Simulation summary

tetragonal PtPdCo₂Ge₂ [P4mm, #99] | r²SCAN | modulus of the palladium nuclear quadrupole coupling e²Qq/h 73.9 MHz | position of the highest-frequency peak in the palladium NQR spectrum 22.2 MHz
monoclinic ZrCu₂Ba₂S₅ [C2/m, #12] | r²SCAN | modulus of the copper nuclear quadrupole coupling e²Qq/h 10.4 MHz | position of the highest-frequency peak in the copper NQR spectrum 5.25 MHz | EFG tensor eigenvalue Vzz for Zr -8.02 ×10²¹ V/m² | asymmetry parameter of the electric field gradient at Zr 0.49 | modulus of the zirconium nuclear quadrupole coupling e²Qq/h 34.1 MHz | position of the highest-frequency peak in the zirconium NQR spectrum 9.82 MHz
C14H18BrF2NO3 [P21] | r²SCAN+rVV10 | modulus of the bromine nuclear quadrupole coupling e²Qq/h 576 MHz | position of the highest-frequency peak in the bromine NQR spectrum 288 MHz
tetragonal PdNb₂Zr₂ [I4/mmm, #139] | r²SCAN | modulus of the niobium nuclear quadrupole coupling e²Qq/h 51.1 MHz | position of the highest-frequency peak in the niobium NQR spectrum 8.51 MHz | EFG tensor eigenvalue Vzz for Pd -8.64 ×10²¹ V/m² | asymmetry parameter of the electric field gradient at Pd 0.00 | modulus of the palladium nuclear quadrupole coupling e²Qq/h 138 MHz | position of the highest-frequency peak in the palladium NQR spectrum 41.4 MHz
monoclinic ordered Hf₀.₅Ti₀.₅Se₂ [P2/m, #10] | r²SCAN+rVV10 | modulus of the titanium nuclear quadrupole coupling e²Qq/h 10.2 MHz | position of the highest-frequency peak in the titanium NQR spectrum 2.18 MHz
monoclinic WLaBa₂O₆ [P2₁/c, #14] | r²SCAN+U | modulus of the lanthanum nuclear quadrupole coupling e²Qq/h 37.6 MHz | position of the highest-frequency peak in the lanthanum NQR spectrum 7.94 MHz | EFG tensor eigenvalue Vzz for W 12.3 ×10²¹ V/m² | asymmetry parameter of the electric field gradient at W 0.44
hexagonal Al₃IrLa₂ [P6₃/mmc, #194] | r²SCAN | modulus of the aluminum nuclear quadrupole coupling e²Qq/h 7.67 MHz | position of the highest-frequency peak in the aluminum NQR spectrum 2.27 MHz
KPaVO4 [Imma] | r²SCAN+U | modulus of the vanadium nuclear quadrupole coupling e²Qq/h 1.65 MHz | position of the highest-frequency peak in the vanadium NQR spectrum 0.344 MHz